First-principles data

Crystal & Symmetry & System & Theory & Remark & Result \\
\hline
(001)-oriented Sn$_6$Ni$_4$Y surface & I-42m, No. 121 & slab thickness = 9.3 Å & DFT-LDA & doubtful: it includes the strain energy of another functional's geometry & surface energy γ 1.01 J/m^2 \\
(010)-oriented Hg$_3$STe$_2$ surface & Imm2, No. 44 & slab thickness = 6.7 Å & GGA-PBEsol & - & ionization energy 5.03 eV \\